Computed values

a-SiO2, surface OH number density = 4.1 per nm², etch step (*O)2SiF2 + HF(g) → (*O)SiF3 + *OH (HF breaking the Si-O back bond), Si site, starting bonds (Å): F 1.58, F 1.58, O 1.59, O 1.61, cell 1.45 nm² by HSE06-D3(BJ)//r2SCAN+rVV10 (remark: r2SCAN+rVV10 missed its lab check on barriers; one patch of a glass that a learned potential made; one site of one small amorphous model; the surface is metastable, as it has a lower form) => activation barrier (from the adsorbed state) 1.14 eV
H-terminated Ge(110) (one H per surface Ge atom), etch step (*Ge)(*GeH)GeBr2 + HBr(g) → (*Ge)GeBr3 + *GeH2 (HBr breaking the Ge-Ge chain bond; once the site has reacted with 1 HBr), periodic slab with a lateral area of 1.36 nm² by r2SCAN+rVV10 (remark: this method missed its lab check on barriers; other bonds change too) => activation barrier (from the adsorbed state) 1.24 eV, transition-state energy (relative to the separated reactants) 1.00 eV, reverse barrier 1.06 eV, overall barrier (largest rise from any state to a later one) 1.24 eV